[HSE06+D3] face-centered cubic argon, pressure: 4.5 GPa (remark: doubtful): direction-averaged hole mass mh (harmonic mean) = 1.573 m_e
[r2SCAN] cubic ScPb2TaO6 (Fm-3m), at 6 GPa: direction-averaged hole mass mh (harmonic mean) = 0.479 m_e
[r2SCAN] silver carbonate (P2_1/m, #11), +1.5% uniaxial deformation along [100] (remark: doubtful): direction-averaged hole mass mh (harmonic mean) = 1.143 m_e
[PBEsol] BaLaNiPO6 (Cm, #8) (remark: doubtful): direction-averaged hole mass mh (harmonic mean) = 3.194 m_e